DFT results

transition-state theory on r2SCAN+rVV10 with PBEsol's prefactor gives an individual Cu ad-atom on Cu(111) whose topmost layer has one in four atoms replaced by W (remark: not checked against measurements; the added element's arrangement is assumed; only a scale, as the barrier is under 3 kT) a site-to-site jump frequency per path along the easiest direction at 400 °C of 1.6e+11 s⁻¹.

PBEsol + Boltzmann transport with a constant relaxation time gives V2GaC (space group P63/mmc) (r2SCAN structure) (remark: the same calculation in r2SCAN missed its lab check on Hall coefficients for a constant mean free path) an ordinary low-field Hall coefficient R_H for B ∥ a at 295 K (negative for electrons) of -3.44 ×10⁻¹⁰ m³/C, a R_H (ordinary, B → 0, B ∥ c, T = 295 K, negative if electron-like) of -0.002 ×10⁻¹⁰ m³/C and a direction-averaged ordinary low-field Hall coefficient R_H at 295 K (negative for electrons) of -2.30 ×10⁻¹⁰ m³/C.

CCSD(T)//ωB97X-D3(BJ) gives gaseous ICN (name: cyanogen iodide) a vertical IE of 10.83 eV and an adiabatic ionisation potential (AIP) of 10.79 eV.

PBEsol + Boltzmann transport predicts that Si-terminated MnP-type PtSi(001) with a flat, clean surface (cut with its top layer 0.98 Å above the next (Si) layer, primitive surface cell) (remark: the same calculation in r2SCAN missed its lab check on pure metals) has a surface diffuseness 1 − p (0 = fully specular) of 0.210, a ⟨Δρ·d⟩ per surface, average over current directions, thick film of 5.33 μΩ cm nm, a surface-scattering contribution to the resistivity–thickness product per surface, thick-film limit, current along [010] of 8.47 μΩ cm nm, a surface-scattering contribution to the resistivity–thickness product per surface, thick-film limit, current along [100] of 2.24 μΩ cm nm, a surface diffuseness 1 − p of the unrelaxed structure (0 = fully specular) of 0.159 and a thickness-normalized surface resistivity contribution, Δρ·t per surface, thick film, hypothetical perfectly diffuse surface of 25.35 μΩ cm nm.

r2SCAN+rVV10//PBE0-D3(BJ) predicts that the gas-phase reaction MoH2Cp2 → MoH2Cp + Cp (remark: not checked against measurements; a ground state's spin is unsure) has a ΔH_rxn at 298 K of 477.6 kJ/mol.

transition-state theory on CCSD(T)//PBE0-D3(BJ) gives the gas-phase reaction SnCl3(OEt) → SnHCl3 + MeCHO (remark: not checked against measurements) a log10 of the high-pressure-limit unimolecular rate constant k∞ in s⁻¹ at 200 °C of -10.5, a log10 of the high-pressure-limit unimolecular rate constant k∞ in s⁻¹ at 300 °C of -6.3 and a log10 of the high-pressure-limit unimolecular rate constant k∞ in s⁻¹ at 400 °C of -3.3.

DD-PBE0 on HSE06 geometries gives substitutional Ge on the Al site (Ge_Al) in 2H-aluminium nitride (charge 0, spin 1/2, about Cs symmetry, nucleus: Al with 4 N at 1.89 to 1.91 Å, 2.94 Å from the atom with the most spin, mean of 2 alike) (remark: this charge is never the stable one) a ²⁷Al C_Q of -1.86 MHz and a N↑ − N↓ in the atom's Voronoi cell of 0.027 electrons.

optB88-vdW//rev-vdW-DF2 predicts that the reaction CC(CF3)O* → CF3CO* + C* on Rh(211) (remark: not checked against measurements) has a reaction energy with each species adsorbed separately of -0.03 eV.